DFT results

formula	space group	case	method	remark	result
Fe8Mn3Si5	Pm-3m, #221	neutral vacancy on the silicon sublattice (V_Si) (site 3 of 3), 32-site supercell	DFT (PBEsol)	-	density of electronic states g(E) within roughly 0.4 eV on either side of the Fermi level 0.687 states/eV per atom; spin polarization around the Fermi energy 68.51 %; net μ_spin per cell 14.01 Bohr magnetons; maximum site-projected spin moment 2.304 Bohr magnetons
Rh3Nb	Pm-3m, #221	-	SCAN+rVV10	-	density of electronic states g(E) within roughly 0.4 eV on either side of the Fermi level 0.541 states/eV per atom
PdAuCu2In4Sn8	C2/m	-	WC	doubtful: it includes the strain energy of another functional's geometry	enthalpy of formation 0.00 eV per atom
BaPtIn2	Cmcm	(110) surface, 8.4 Å film	r2SCAN meta-GGA	-	calculated Eg 0.00 eV
Ta2Si	I4/mcm, #140	silver on the tantalum site (Ag_Ta), 1-in-16 replacement	HSE06 hybrid DFT	-	density of electronic states g(E) within roughly 0.4 eV on either side of the Fermi level 0.406 states/eV per atom
Al2Ga4PAs5	R3, #146	neutral vacancy on the aluminum sublattice (V_Al) (site 2 of 2), 48-site supercell	DFT-LDA	doubtful: the moment doesn't fit the electron count, so bands are partly filled on this k-mesh	net μ_spin per cell 0.560 Bohr magnetons; maximum site-projected spin moment 0.044 Bohr magnetons
α-GaAgO2	-	ruthenium on the gallium site (Ru_Ga), 1-in-7 replacement	r2SCAN meta-GGA	-	net μ_spin per cell 1 Bohr magnetons
Hf2ZrTiN4	P3m1	-	PET-OMAD-S (machine-learned potential)	without LO-TO splitting	highest optical phonon frequency at Γ 657 cm⁻¹
ZnAg2La5	I4/mcm, #140	neutral vacancy on the silver sublattice (V_Ag), 32-site supercell	r2SCAN meta-GGA	-	density of electronic states g(E) within roughly 0.4 eV on either side of the Fermi level 1.153 states/eV per atom
C3NH5Br	P-1, #2	-	r²SCAN+rVV10	doubtful	directionally averaged hole effective mass (harmonic mean) 2.364 m_0
SnZrS4	P1, #1	tantalum on the tin site (Ta_Sn) (site 1 of 2), 1-in-4 replacement	rVV10	-	substitution energy -2.39 eV
Bi2Te3-type In2Te3	-	-	DFT-LDA	-	density of electronic states g(E) within roughly 0.4 eV on either side of the Fermi level 0.371 states/eV per atom
HfCu2S2Se	C2/m, #12	(001) slab, thickness t = 6.6 Å	HSE06 hybrid DFT	-	average nearest-neighbor distance 2.352 Å; separation of the film's two opposite outermost atomic planes 5.426 Å; smallest interatomic separation 2.287 Å
Ta2PdTe6	C2/m, #12	2D form, 2-layer stack	HSE06 hybrid DFT	doubtful	work function Φ 4.85 eV
NbMo2TiS8	Imm2, #44	neutral vacancy on the sulfur sublattice (V_S) (site 3 of 4), 24-site supercell	PBEsol+DMFT	-	maximum dynamically screened moment of a d shell in the paramagnetic state 0.281 Bohr magnetons; largest instantaneous d-shell magnetic moment 1.773 Bohr magnetons
ZrP2O7	Pnnm, #58	silicon on the phosphorus site (Si_P), 1-in-8 replacement	HSE06 hybrid DFT	-	calculated widest band gap in the vicinity of the Fermi level 4.625 eV; calculated occupied-unoccupied gap 1.482 eV; net μ_spin per cell 1 Bohr magnetons; maximum site-projected spin moment 0.391 Bohr magnetons
Nb2CuAl3	P63/mmc	(10-10) surface, 8.8 Å film	HSE06 hybrid DFT	-	calculated Eg 0.00 eV
Zn4Cd2S3Se3	P3m1, #156	-	DD-RSH-CAM	-	calculated widest band gap in the vicinity of the Fermi level 2.216 eV; calculated occupied-unoccupied gap 2.216 eV
AgRh3Sr2Sb4	P-4m2, #115	-	BEEF-vdW	-	density of electronic states g(E) within roughly 0.4 eV on either side of the Fermi level 0.580 states/eV per atom
Sn2Co	I4/mcm, #140	(101) slab, thickness t = 10.2 Å	vdW-DF-C09	doubtful: it includes the strain energy of another functional's geometry	surface formation energy 1.13 J/m2
R-Nb2O5	-	arsenic on the oxygen site (As_O) (next to 2 Nb), 1-in-30 replacement	DFT (PBEsol)	-	calculated occupied-unoccupied gap 0.000 eV
Ag2CuNi4	Cmcm, #63	-	MACE-MPA-0 (machine-learned potential)	-	shear sound speed (polycrystalline) 2.490 km s⁻¹; Debye temperature from elastic constants 352.1 K
Ag3LiBr4	I-42m, #121	-	vdW-DF3-opt1	-	calculated widest band gap in the vicinity of the Fermi level 1.594 eV; calculated occupied-unoccupied gap 1.594 eV
Ga3PtSr	I4mm, #107	(100) slab, thickness t = 8.7 Å	HSE06 hybrid DFT	-	density of electronic states g(E) within roughly 0.2 eV on either side of the Fermi level 0.366 states/eV per atom
zinc-blende Si0.5Ge0.5	F-43m, #216	sulfur on the germanium site (S_Ge), 1-in-27 replacement	r2SCAN meta-GGA	doubtful	substitution energy 1.46 eV
MgZn2P2	P-3m1	(11-20) surface, 9.8 Å film	DFT (PBEsol)	-	ionization energy 4.60 eV
Cu3AgSr2P4	P-4m2, #115	neutral silver-on-phosphorus antisite defect (Ag_P) (site 1 of 3), 30-site supercell	DFT (PBEsol)	-	density of electronic states g(E) within roughly 0.4 eV on either side of the Fermi level 0.301 states/eV per atom
CuSrP	P-6m2, #187	neutral vacancy on the phosphorus sublattice (V_P), 24-atom supercell, referenced to the pure elements	r2SCAN meta-GGA	-	formation enthalpy 3.77 eV
Mo2WTa3	P4/mmm, #123	(110) slab, thickness t = 9.0 Å	HISS	-	calculated Eg 0.00 eV
ZrSbSe	Immm	-	r2SCAN meta-GGA	-	density of electronic states g(E) within roughly 0.2 eV on either side of the Fermi level 0.201 states/eV per atom; Hill-averaged shear modulus GH 51.26 GPa; VRH-averaged elastic modulus E 127.4 GPa; Voigt-Reuss-Hill Poisson ratio ν_VRH 0.243; longitudinal sound velocity vl (polycrystalline) 4.694 km s⁻¹; shear sound speed (polycrystalline) 2.736 km s⁻¹
AuAgS4	P2/c	-	r2SCAN meta-GGA	-	lattice constant a 8.052 Å; length of lattice vector b 4.240 Å; c 8.661 Å
Ag7Au3	C2/m, #12	(100) slab, thickness t = 14.4 Å	r2SCAN meta-GGA	-	surface formation energy 1.11 J/m2